{"compound": "bixbyite indium(III) oxide", "system": "In-site Mo, charge +1, spin 1, on the In site with 6 O at a mean 2.19 Å, about C2 symmetry, nucleus: In with 6 O at 2.17 to 2.26 Å, 3.82 Å from the atom with the most spin, mean of 2 alike", "method": "DD-PBE0 on HSE06 geometries", "CQ(¹¹⁵In) [MHz]": 156, "atomic spin population (Voronoi partitioning) [electrons]": 0.002}
{"compound": "monoclinic (P21/c) ZrO2", "system": "clamped to the polar phase's (101) plane at -2% biaxial strain, in its own lowest orientation", "method": "r2SCAN+rVV10", "remark": "the monoclinic phase is strongly distorted", "mean atomic charge of O from Bader analysis [e]": -1.34}
{"compound": "reaction RuCl4* + Si* → RuCl3* + SiCl* on Ru/Si-terminated CsCl-type RuSi(110) precovered with 14.4 Si per nm²", "system": "in-plane cell area 0.97 nm²", "method": "r2SCAN+rVV10//rev-vdW-DF2", "remark": "this method puts whole depositions too far uphill; the surface itself rearranges; an adsorbed state may be short-lived; the layer rearranges into a higher form than its reference, and a lower one may exist", "surface reaction energy ΔE, each adsorbate in its own cell [eV]": -1.92}
{"compound": "alpha-quartz silica", "space_group": "P3221", "system": "Li interstitial defect complexed with Si-site Ga, charge -1, spin 1/2, about C1 symmetry, nucleus: O with 1 Si at 1.57 Å and 1 Ga at 1.88 Å, 1.88 Å from the atom with the most spin", "method": "hybrid DFT (HSE06)", "remark": "this charge is never the stable one", "a_iso(¹⁷O) [MHz]": -120, "electron–nuclear dipolar coupling constant T for ¹⁷O (A∥ = A_iso + 2T) [MHz]": -19.1, "atomic spin population (Voronoi partitioning) [electrons]": 0.127, "Ns↑ − Ns↓ in the atom's PAW sphere [electrons]": 0.013, "Np↑ − Np↓ in the atom's PAW sphere [electrons]": 0.089}
{"compound": "β-Ga2O3", "space_group": "C2/m", "system": "In on Ga's site next to a vacancy of Ga, charge -2, spin 1/2, on the Ga site with 4 O at a mean 1.84 Å and the Ga site with 6 O at a mean 2.00 Å, about Cs symmetry, nucleus: In with 6 O at 2.08 to 2.23 Å, part of the defect, 6.8 Å from the atom with the most spin", "method": "r2SCAN on HSE06 geometries", "CQ(¹¹⁵In) [MHz]": 125, "atomic spin population (Voronoi partitioning) [electrons]": 0.000}
{"compound": "polar orthorhombic Hf0.5Zr0.5O2 (space group 29) with cation-site Ho at 6.25% and compensating O vacancies on 1.56% of the O sublattice", "system": "zero stress, single Hf15Zr15Ho2O63 SQS, homogeneous polarization switching via Pbcm, O ions crossing the cation planes", "method": "DFT (PBEsol)", "remark": "not checked against measurements", "energy barrier for polarization reversal [meV per formula unit]": 148.4, "E_reversed − E_initial (dopants fixed in place) [meV per formula unit]": 3.3, "½ΔP on switching, c-axis component [μC/cm²]": 66.3}
{"compound": "cobalt (Co)", "space_group": "Fm-3m", "system": "atomic Cl adsorbate on the (111)-oriented surface, Cl adsorbed at the close-packed B step (triangular microfacet) of unreconstructed stepped (332) with 11.3 Å wide terraces, coordinated to 2 edge Co, one adsorbate every 7.3 Å along the step", "method": "r2SCAN+rVV10 on rescaled PBEsol geometries", "remark": "not checked against measurements", "energy relative to the most stable terrace site [eV]": -0.28}
{"compound": "neutral aqueous hydrolysis of SiF3–OSi(OH)3 (a cluster mimicking SiO2) at the Si–O bond", "system": "1 additional explicit water molecule(s), neat water, associative pathway", "method": "DLPNO-CCSD(T)/CBS//B3LYP-D4 plus ωB97M-V/SMD solvation", "remark": "this method missed its lab check; the change with temperature is unreliable; the vibrations don't confirm a saddle", "log10(k_Eyring/s⁻¹) per bond at 80 °C in pure water": 2.2, "log10(k_Eyring/s⁻¹) per bond at 160 °C in pure water": 2.6}
{"compound": "substitutional Rh at a lattice site 2.3 Å below the stepped Ru(10-15) surface", "method": "RPBE on rescaled rev-vdW-DF2 geometries", "remark": "the same calculation in rev-vdW-DF2 missed its lab check on pure metals", "formation energy of substitutional Rh on the Ru site (referenced to the elemental solids) [eV]": 0.13, "solute segregation energy (zero at the corresponding site 3.9 Å deep, negative where this site is more stable) [eV]": 0.14}
{"compound": "6-layer stack of BN in Ab Ca Bc Ca Ab Bc stacking", "system": "stacking written from the bottom layer up, anion sites capitalized", "method": "r2SCAN+rVV10", "remark": "not checked against measurements", "site-averaged electrostatic potential difference φ_5 − φ_4 (layers indexed bottom to top) [mV]": 122.3, "2D electron density gained by layer 5 from layer 4 beneath it [×10¹² cm⁻²]": -3.21, "site-averaged electrostatic potential difference φ_6 − φ_5 (layers indexed bottom to top) [mV]": 93.8, "2D electron density gained by layer 6 from layer 5 beneath it [×10¹² cm⁻²]": -2.95}
{"compound": "SiCl4* → SiCl3* + Cl* step on a NiSi(111) slab with Ni/Si termination and 1.9 Me-amd per nm² already adsorbed", "system": "1.54 nm² cell, Me-amd: N,N'-dimethylacetamidinate", "method": "RPBE//rev-vdW-DF2", "remark": "the search may have missed a lower arrangement of the layer; the saddle is mainly another motion than the bond's breaking; the clean surface's cell may differ in width", "coverage-induced shift of the transition-state energy from its clean-surface value, both relative to the gas phase [eV]": 0.14}
{"compound": "amorphous oxide of In and Ga in the atomic ratio 1:1", "system": "Ga atom (neighbours O at 1.84, 1.84 and 1.91 Å; H at 1.61 Å; nearest metal Ga at 3.20 Å; 1.61 Å from the defect) at an O vacancy holding one H (charge 0; as H on metal; the missing O was bonded to 1 In and 2 Ga; nearest metals Ga at 1.8 Å, In at 2.1 Å, Ga at 2.8 Å, In at 3.5 Å and Ga at 3.7 Å)", "method": "DFT (r2SCAN)", "remark": "not checked against measurements; a learned potential made the glass; it may ionize in a larger cell; this method's Ga and In couplings were 30 to 70% too small in two measured radicals; the isotropic part lacks core polarization; this form is never the stable one in HSE06", "⁶⁹Ga Fermi-contact hyperfine constant [MHz]": 34.3, "⁶⁹Ga principal hyperfine coupling (smallest in magnitude) [MHz]": 29.1, "principal ⁶⁹Ga HFCC (middle in magnitude) [MHz]": 29.6, "⁶⁹Ga hyperfine coupling Azz (largest-magnitude principal value) [MHz]": 44.2}
{"compound": "Ga dangling bond back-bonded to three As atoms near the HfO2/GaAs(110) interface", "system": "1.0 Å into the GaAs from interface 2, the lower (110) face of GaAs against HfO2, total charge 0, reaction: Ga• + H2 → Ga-H + H", "method": "RPBE", "remark": "one path at one site in one model; not checked against measurements", "energy of the separated products relative to the separated reactants [eV]": 1.82}
{"compound": "first intermediate (INT1) of the OH⁻-induced Si-Si bond cleavage in Si(SiH3)(OH)2-SiH3 (silicon cluster model) in water", "system": "6 further explicit waters, etchant at 1 mol/L, associative path; at this point: adduct", "method": "B3LYP-D4/C-PCM", "interatomic distance r(Si-Si) for the bond to the departing group [angstrom]": 2.384}
{"compound": "sinoite (disilicon dinitride oxide)", "system": "Si-site Sb, total magnetization (μB): 1 for q = 0, 0 for q = -1", "method": "DFT (r2SCAN)", "offset ΔQ of the potential energy curve minima for charge states 0 and -1 [amu^½ Å]": 3.34, "maximum ionic displacement between the 0 and -1 charge states [angstrom]": 0.33}
{"compound": "C diffusing along the Σ11 (113)[1-10] STGB of fcc Au", "method": "DFT (PBEsol)", "remark": "the same calculation in r2SCAN missed its lab check", "Arrhenius activation energy for diffusion along [1-10], including any point-defect formation term [eV]": 0.73, "Arrhenius activation energy for diffusion along [33-2], including any point-defect formation term [eV]": 0.88, "activation energy in the easiest direction minus the bulk value [eV]": 0.22, "activation energy in the easiest direction minus the bulk value, plus the segregation energy [eV]": -0.50}